Simulation summary

We ran DFT-r2SCAN on KSc2AsTe2 in P-3m1 and found that its density is 4.56 g/cm³, its energy above competing phases is 46 meV/atom and its cohesive energy is 4.19 eV/atom. When tetragonal LaOF is calculated with DFT-HSE06, the calculated least direct gap is 6.45 eV. We ran DFT-r2SCAN on tetragonal SnGa5Sc2 in P4/mmm and found that its width of the hyperbolic range of photon energy is 0.00 eV, its chroma C* is 3, its lightness L* is 87, its redness a* is -2, its yellowness b* is 3 and its least plasma energy over polarisations is 6.09 eV. When hexagonal PtRbTe in P63/mmc is calculated with DFT-r2SCAN, the volume is 31.9 Å³ per atom.